{"formula": "CsCoRe2O8", "sg": "C2/m, #12", "xc": "r²SCAN+U shifted to the HSE06 gap", "calculated energy difference ΔE (absorption onset minus band gap) [eV]": 0.02, "direct optical absorption onset E_onset at 10 μm⁻¹ [eV]": 1.11, "α at 589 nm (direct transitions only) [per μm]": 3.2, "ideal solar conversion efficiency of a 0.5 micron thick PV cell without phonon-assisted absorption [%]": 20.9}